{"compound": "Tl2CdSnSe4", "space_group": "I-42m, tetragonal", "method": "r2SCAN", "volumetric mass density [g/cm^3]": 6.87, "formation energy ΔE_cp relative to the most competing phases [meV atom⁻¹]": -11, "cohesive energy per atom [eV/atom]": 2.90, "expt.": "density 7.144 g/cm³ (α, tetragonal, from X-ray lattice parameters)"}
{"compound": "Na4GeS4", "space_group": "P-421c, tetragonal", "method": "r2SCAN", "volumetric mass density [g/cm^3]": 2.39, "cohesive energy per atom [eV/atom]": 3.36}
{"compound": "CsNiO2", "space_group": "C2/c, monoclinic", "method": "r2SCAN+U", "volumetric mass density [g/cm^3]": 4.56}
{"compound": "rhodochrosite (manganous carbonate)", "method": "r2SCAN", "volumetric mass density [g/cm^3]": 3.73, "cohesive energy per atom [eV/atom]": 5.61, "expt.": "density 3.6992 g/cm³ (rhodochrosite, 299 K, X-ray)"}
{"compound": "U2NSe2", "space_group": "Pnma, orthorhombic", "method": "r2SCAN+rVV10", "volumetric mass density [g/cm^3]": 9.43, "formation energy ΔE_cp relative to the most competing phases [meV atom⁻¹]": 31, "cohesive energy per atom [eV/atom]": 6.14, "DOS(E_F) [per eV per atom]": 0.21}
{"compound": "Li6O(CO3)2", "space_group": "Immm, orthorhombic", "method": "r2SCAN", "volumetric mass density [g/cm^3]": 2.01, "formation energy ΔE_cp relative to the most competing phases [meV atom⁻¹]": 72, "cohesive energy per atom [eV/atom]": 4.92}
{"compound": "PbBi2Te4", "space_group": "R3m, rhombohedral", "method": "r2SCAN+rVV10", "volumetric mass density [g/cm^3]": 7.75, "formation energy ΔE_cp relative to the most competing phases [meV atom⁻¹]": 30, "cohesive energy per atom [eV/atom]": 2.91, "expt.": "PbBi2Te4 (trigonal, R-3m): density 7.92 g/cm³"}
{"compound": "Mn2Ir4AlGe", "space_group": "P4/mmm, tetragonal", "method": "r2SCAN", "volumetric mass density [g/cm^3]": 14.67, "cohesive energy per atom [eV/atom]": 5.86, "DOS(E_F) [per eV per atom]": 0.227}
{"compound": "CuSi2O5", "space_group": "Imma, orthorhombic", "method": "r2SCAN", "volumetric mass density [g/cm^3]": 2.13, "formation energy ΔE_cp relative to the most competing phases [meV atom⁻¹]": 54, "cohesive energy per atom [eV/atom]": 5.83}
{"compound": "Tm2PtGe6", "space_group": "Amm2, orthorhombic", "method": "r2SCAN", "volumetric mass density [g/cm^3]": 9.14, "formation energy ΔE_cp relative to the most competing phases [meV atom⁻¹]": 95, "DOS(E_F) [per eV per atom]": 0.23}
{"compound": "NaBe4P3", "space_group": "P4/mmm, tetragonal", "method": "r2SCAN+rVV10", "volumetric mass density [g/cm^3]": 2.16, "formation energy ΔE_cp relative to the most competing phases [meV atom⁻¹]": 35, "cohesive energy per atom [eV/atom]": 3.83}
{"compound": "VSbO4 (vanadium antimonate)", "space_group": "Cmcm, orthorhombic", "method": "r2SCAN+U", "volumetric mass density [g/cm^3]": 4.32, "formation energy ΔE_cp relative to the most competing phases [meV atom⁻¹]": 217, "expt.": "VSbO4 (P42/mnm): density 5980 kg/m³"}
{"compound": "MgHg2Se3", "space_group": "Imm2, orthorhombic", "method": "r2SCAN+rVV10", "volumetric mass density [g/cm^3]": 6.56, "formation energy ΔE_cp relative to the most competing phases [meV atom⁻¹]": 36, "cohesive energy per atom [eV/atom]": 2.53}
{"compound": "Ba2MgIrO6", "space_group": "Fm-3m, cubic", "method": "r2SCAN", "volumetric mass density [g/cm^3]": 7.38, "cohesive energy per atom [eV/atom]": 5.31}
{"compound": "Rb2CrI4Br", "space_group": "I4mm", "method": "r2SCAN+U", "volumetric mass density [g/cm^3]": 3.88, "formation energy ΔE_cp relative to the most competing phases [meV atom⁻¹]": 57}
{"compound": "PtTe2 (platinum ditelluride)", "space_group": "P63/mmc, hexagonal", "method": "r2SCAN+rVV10", "volumetric mass density [g/cm^3]": 7.87, "formation energy ΔE_cp relative to the most competing phases [meV atom⁻¹]": 75, "cohesive energy per atom [eV/atom]": 4.06, "expt.": "PtTe2 (moncheite, P-3m1): density 10.16 g/cm³"}
{"compound": "LuOI (lutetium oxide iodide)", "space_group": "P4/nmm, tetragonal", "method": "r2SCAN+rVV10", "volumetric mass density [g/cm^3]": 7.81, "formation energy ΔE_cp relative to the most competing phases [meV atom⁻¹]": -92, "cohesive energy per atom [eV/atom]": 5.92}
{"compound": "Sr2FeCrO6", "space_group": "I4mm, tetragonal", "method": "r2SCAN+U", "volumetric mass density [g/cm^3]": 5.41, "formation energy ΔE_cp relative to the most competing phases [meV atom⁻¹]": 65}
{"compound": "BeHfSe", "space_group": "R-3m, rhombohedral", "system": "non-spin-polarized", "method": "r2SCAN", "volumetric mass density [g/cm^3]": 7.62, "cohesive energy per atom [eV/atom]": 4.99, "DOS(E_F) [per eV per atom]": 0.62}
{"compound": "Li4V2O7", "space_group": "C2/m, monoclinic", "method": "PBE", "volumetric mass density [g/cm^3]": 2.22, "cohesive energy per atom [eV/atom]": 5.40}
{"compound": "AgInS2", "space_group": "Pna21", "method": "PBE", "volumetric mass density [g/cm^3]": 4.71, "formation energy ΔE_cp relative to the most competing phases [meV atom⁻¹]": -47, "cohesive energy per atom [eV/atom]": 3.18, "expt.": "AgInS2 (chalcopyrite, I-42d): density 4.97 g/cm³"}
{"compound": "Fe5Sc3O12", "space_group": "Ia-3d, cubic", "method": "r2SCAN+U", "volumetric mass density [g/cm^3]": 4.60}
{"compound": "LiSmO2", "space_group": "P4/mmm", "method": "r2SCAN", "volumetric mass density [g/cm^3]": 6.70, "formation energy ΔE_cp relative to the most competing phases [meV atom⁻¹]": 171, "expt.": "LiSmO2 (δ, P21/c): density 6.64 g/cm³ (powder, from unit cell)"}
{"compound": "LiAg2NbSe4", "space_group": "P-42m", "method": "r2SCAN", "volumetric mass density [g/cm^3]": 4.39, "formation energy ΔE_cp relative to the most competing phases [meV atom⁻¹]": -1}